Simulation summary

ZnNiScO4 (space group C2/c, monoclinic) by r2SCAN+U => calculated smallest valence-to-conduction band separation at the same k-point 0.80 eV
GeRuS (space group Pmn21) by r²SCAN => calculated smallest valence-to-conduction band separation at the same k-point 1.04 eV
(NH3OH)Cl (space group P21/c, monoclinic) by HSE => calculated smallest valence-to-conduction band separation at the same k-point 7.27 eV, calculated band gap with SOC 7.13 eV
K2SrF6 (space group P-1, triclinic) by HSE => calculated smallest valence-to-conduction band separation at the same k-point 3.37 eV, calculated band gap with SOC 3.34 eV
PbAs2O4 (space group P21/c) by HSE => calculated smallest valence-to-conduction band separation at the same k-point 3.97 eV, calculated band gap with SOC 3.79 eV, calculated lowest direct bandgap including spin-orbit interaction 3.79 eV
Rb2Ge4O7 (space group P-3m1, trigonal) by HSE => calculated smallest valence-to-conduction band separation at the same k-point 4.62 eV, calculated band gap with SOC 4.45 eV
C16H12N2S3 (space group P-1) by HSE => calculated smallest valence-to-conduction band separation at the same k-point 4.20 eV, calculated band gap with SOC 4.19 eV
Pa2TeO8 (space group C2/m, monoclinic) by r²SCAN => calculated smallest valence-to-conduction band separation at the same k-point 2.86 eV, calculated band gap with SOC 2.56 eV
In4SnS4 (space group Pa-3, cubic) by HSE => calculated smallest valence-to-conduction band separation at the same k-point 2.19 eV, calculated band gap with SOC 2.13 eV, calculated lowest direct bandgap including spin-orbit interaction 2.13 eV
KAgCu2Cl4 (space group I222, orthorhombic) by HSE => calculated smallest valence-to-conduction band separation at the same k-point 4.12 eV, calculated band gap with SOC 3.10 eV
Ca2ZrO4 (space group Pbam) by GW (G0W0 from r2SCAN) => calculated smallest valence-to-conduction band separation at the same k-point 6.24 eV, Z factor at the valence band edge 0.77, Z_CBM 0.82, calculated band gap with SOC 6.24 eV, calculated lowest direct bandgap including spin-orbit interaction 6.24 eV
C12H14CaN4O8 (space group C2/c, monoclinic) by r2SCAN+rVV10 => calculated smallest valence-to-conduction band separation at the same k-point 3.78 eV
LiIn5O8 (space group F-43m) by r²SCAN => calculated smallest valence-to-conduction band separation at the same k-point 1.52 eV
CsK2AgS2 (space group Pnnm, orthorhombic) by HSE => calculated smallest valence-to-conduction band separation at the same k-point 3.67 eV, calculated band gap with SOC 3.34 eV
barium arsenate (space group R-3m, rhombohedral) by HSE => calculated smallest valence-to-conduction band separation at the same k-point 6.49 eV, calculated band gap with SOC 6.27 eV
CsKMoBr6 (space group P312, trigonal) by HSE => calculated smallest valence-to-conduction band separation at the same k-point 1.55 eV
Ca2CeHfP4 (space group P2/m) by HSE => calculated smallest valence-to-conduction band separation at the same k-point 0.44 eV, calculated band gap with SOC 0.43 eV, calculated lowest direct bandgap including spin-orbit interaction 0.43 eV
CaPb4S5 (space group Immm, orthorhombic) by r2SCAN+rVV10 => calculated smallest valence-to-conduction band separation at the same k-point 1.14 eV, calculated band gap with SOC 0.58 eV
Rb2CuCo3F12 (space group P-1, triclinic) by HSE => calculated smallest valence-to-conduction band separation at the same k-point 1.54 eV
SrCa3S4 (space group Cmmm, orthorhombic) by r²SCAN => calculated smallest valence-to-conduction band separation at the same k-point 2.81 eV
NaPrFeH6 (space group P3m1, trigonal) by r²SCAN (remark: 4f levels left out) => calculated smallest valence-to-conduction band separation at the same k-point 1.21 eV
RbSrCrO4 (space group P21/m, monoclinic) by HSE => calculated smallest valence-to-conduction band separation at the same k-point 2.31 eV
KAc2RuO5 (space group P4/mbm, tetragonal) by r²SCAN => calculated smallest valence-to-conduction band separation at the same k-point 1.68 eV, calculated band gap with SOC 1.66 eV
BaCaTe2 (space group R3m, rhombohedral) by HSE => calculated smallest valence-to-conduction band separation at the same k-point 2.80 eV, calculated band gap with SOC 2.08 eV, calculated lowest direct bandgap including spin-orbit interaction 2.61 eV